Simulation summary

When Ta2Fe2MoNi [C2/m, no. 12] is calculated with HSE06, the magnetic moment is 1.1 μ_B/atom.